amorphous SiO2 with 4.1 OH per nm², carrying the product of O-H* + RuCpEt(CO)2 → O-Ru(C5H5)(CO)2* + C2H6, reaction Ru(C5H5)(CO)2* + H2 → RuH(C5H5)(CO)2* + H* (with that H on an atom that held the fragment, and then RuC7H6O2 leaves to the gas), 1.45 nm² cell; rev-vdW-DF2//r²SCAN+rVV10 (remark: not checked against measurements; one patch of a glass that a learned potential made; the precursor's own reaction is doubtful; the slab has a lower form); activation barrier from the adsorbed state 1.13 eV; apparent activation energy relative to the separated reactants 1.04 eV; reaction energy before product desorption, relative to the separated reactants -0.54 eV; net reaction energy with reactants and products at infinite separation 0.29 eV; by-product desorption energy 0.83 eV
Si(100)-(2×1):H with one H per dimer atom, reaction Si-H* + HfCp2Me2 → Si-Hf(C5H5)2Me* + CH4 (HfCp2Me2 = bis(cyclopentadienyl)dimethylhafnium), 1.18 nm² cell; HSE06-D3(BJ)//r²SCAN+rVV10 (remark: r2SCAN+rVV10 missed its lab check on barriers); activation barrier from the adsorbed state 0.87 eV; apparent activation energy relative to the separated reactants 0.18 eV